We ran r²SCAN+U+rVV10 on Zn2MnI6 (space group C2/m) and found that its nearest-neighbour Zn–I distance is 2.60 angstrom and its nearest-neighbour Mn–I distance is 2.84 angstrom.
When MnBiCa2O6 (space group C2/m) is calculated with r²SCAN+U, the nearest-neighbour Mn–O distance is 1.92 angstrom, the nearest-neighbour Bi–O distance is 2.06 angstrom and the nearest-neighbour Ca–O distance is 2.31 angstrom.
When HgS (space group Fddd) is calculated with r²SCAN+rVV10, the nearest-neighbour Hg–S distance is 2.38 angstrom.
When Zn4Pt5Nb (space group P4/mmm) is calculated with r²SCAN, the nearest-neighbour Pt–Zn distance is 2.65 angstrom and the nearest-neighbour Nb–Pt distance is 2.81 angstrom.
We ran r²SCAN on Ir3NiSr2Sb4 (space group P-4m2) and found that its nearest-neighbour Ir–Sb distance is 2.63 angstrom, its nearest-neighbour Ni–Sb distance is 2.63 angstrom and its nearest-neighbour Sr–Ni distance is 3.44 angstrom.
When C4H7CdN3O6S (space group P-1) is calculated with r²SCAN+rVV10, the nearest-neighbour O–H distance is 0.97 angstrom, the nearest-neighbour N–H distance is 1.04 angstrom, the nearest-neighbour C–H distance is 1.08 angstrom, the nearest-neighbour C–O distance is 1.25 angstrom, the nearest-neighbour C–N distance is 1.31 angstrom and the nearest-neighbour C–S distance is 1.70 angstrom.
We ran r²SCAN+rVV10 on C10H12S4 (space group P-1) and found that its nearest-neighbour C–H distance is 1.09 angstrom, its NN C–C separation is 1.34 angstrom and its nearest-neighbour C–S distance is 1.75 angstrom.
When Li2Pd3B (space group P4332) is calculated with r²SCAN, the nearest-neighbour Pd–B distance is 2.14 angstrom and the NN Li–Li separation is 2.58 angstrom.
When Pt3CoMn (space group Cmcm) is calculated with r²SCAN, the nearest-neighbour Mn–Pt distance is 2.66 angstrom and the nearest-neighbour Co–Pt distance is 2.67 angstrom.
We ran r²SCAN+U on Cu2MnV3P6O24 (space group P1) and found that its nearest-neighbour P–O distance is 1.49 angstrom, its nearest-neighbour V–O distance is 1.83 angstrom, its nearest-neighbour Mn–O distance is 1.87 angstrom and its nearest-neighbour Cu–O distance is 2.02 angstrom.
When MoW4V (space group P-3m1) is calculated with r²SCAN, the NN W–W separation is 2.69 angstrom, the nearest-neighbour V–Mo distance is 2.71 angstrom and the nearest-neighbour V–W distance is 2.71 angstrom.
We ran r²SCAN on Zn4AsNCl2 (space group I-4) and found that its nearest-neighbour Zn–N distance is 1.91 angstrom, its nearest-neighbour Zn–As distance is 2.33 angstrom and its nearest-neighbour Zn–Cl distance is 2.60 angstrom.
We ran r²SCAN on SnMg2N (space group R-3m) and found that its nearest-neighbour Mg–N distance is 2.12 angstrom and its NN Sn–Sn separation is 3.23 angstrom.
We ran r²SCAN on Pd8InSe2 (space group Cm) and found that its nearest-neighbour Pd–Se distance is 2.52 angstrom and its nearest-neighbour Pd–In distance is 2.70 angstrom.
When YbCsS2 (space group P6_3/mmc) is calculated with r²SCAN+rVV10, the nearest-neighbour Yb–S distance is 2.73 angstrom and the nearest-neighbour Cs–S distance is 3.45 angstrom.
We ran r²SCAN on Cs2NaVH6 (space group P-3m1) and found that its nearest-neighbour V–H distance is 1.82 angstrom, its nearest-neighbour Na–H distance is 2.29 angstrom and its nearest-neighbour Cs–H distance is 3.19 angstrom.